[r2SCAN+rVV10] TlCu2IBr2 (P21/m): energy of formation = -0.50 eV/atom